Simulation summary

substitutional N on the O site near the interface of SiO₂ on the polar faces of Al₀.₂₅Ga₀.₇₅N, N-face (0001̄) Al₀.₂₅Ga₀.₇₅N/a-SiO₂ interface 2, site 1.2 Å into the SiO₂, bonded to 2 Si / HSE06 (remark: one site in one model; includes a wider rearrangement of the stack; not converged with the cell's size; this method missed its lab check) / transition level above valence band of amorphous SiO2 (+1/-1) 3.25 eV / transition level below conduction band of amorphous SiO2 (+1/-1) 4.22 eV
interstitial H near the interface of SiO2 on relaxed Si0.5Ge0.5(001), 1.0 Å from interface 2 on the a-SiO₂ side, q = +1: 1 Ge + 1 Si neighbours, q = -1: 1 Si neighbours / HSE06 (remark: one site in one model; a metastable level; this method missed its lab check) / transition level above valence band of amorphous SiO2 (0/-1) 4.83 eV / transition level below conduction band of amorphous SiO2 (0/-1) 2.64 eV